r²SCAN gives trigonal Al2BP2As in P3m1, #156 (-1% biaxial strain in the (10-10) plane) a calculated smallest direct gap of 1.484 eV.

rev-vdW-DF2 gives cinnabar (HgS) (+1.5% uniaxial strain along [0001], other dimensions held) a calculated smallest direct gap of 1.298 eV. Experimentally, unstrained HgS (α (cinnabar, hexagonal), P3121) has a band gap of 2.0 eV.